* V3Rh7, (100) film, about 13 Å thick ({110} on the underlying cubic axes), with Co for the outermost Rh: PBEsol (remark: doubtful) average nearest-neighbor distance 2.477 Å, vertical distance between the top and bottom atoms 11.44 Å, distance from a substituent to the closest unsubstituted atom of the slab 2.355 Å